rhombohedral Rb$_{2}$GeTeO$_{6}$ (space group R3), gap: HSE06, wavelength: 589, thickness: 500 by PBE with spin-orbit coupling, by independent particles and with the shift to HSE06's gap, at 589 nm => refractive index at 589 nm, if that lies below the direct gap with spin-orbit coupling 1.82, birefringence at 589 nm, if that lies below the direct gap with spin-orbit coupling 0.040